DFT results

At the rev-vdW-DF2//r2SCAN+rVV10 level, the etch step *Ti + *OH + HBr(g) → *Ti-Br + H2O(g) (HBr turning OH into H2O; once the site has reacted with 1 HBr) on pristine (101) facet of anatase TiO₂ (in-plane cell area of 1.16 nm²) (remark: not checked against measurements; includes a rearrangement after desorption) shows a desorption energy of the gas-phase product of 0.66 eV.

According to RPBE + transition-state theory with a kT/h prefactor, a Si dangling bond (backed by three O) near the interface of SiO2 on Si(001) under 1.5% biaxial compression (3.6 Å into the amorphous SiO2 from interface 2, total charge 0, reaction: Si• + H2 → Si-H + H) (remark: one path at one site in one model; the same calculation in HSE06 missed its lab check) has a decadic logarithm of the forward rate constant in 1/s, corrected for zero-point energy, at 125 °C of 7.5 and a decadic logarithm of the forward rate constant in 1/s, corrected for zero-point energy, at 400 °C of 9.9.

According to ωB97M-V//r2SCAN+rVV10, the etch reaction ScF3(s) + Hacnac(g) → ScF2(acnac)(g) + HF(g) (acnac = 4-iminopent-2-en-2-olate) of bulk ScF3 (Pm-3m) (remark: only r2SCAN+rVV10 has a lab check's verdict) has a net reaction energy per atom removed of 3.14 eV.

At the HISS level, a near-interface V_C at the polar faces of 4H-SiC under nitrided SiO₂ (0.8 Å into the 4H-SiC from interface 2, the C face, (000-1), of 4H-SiC against nitrided SiO2, at a site bonded to 1 O + 3 Si) (remark: one site in one model; the defect moves or rebonds away from this site; the same calculation in HSE06 missed its lab check) shows a +2/0 CTL referenced to the 4H-SiC VBM of 1.17 eV.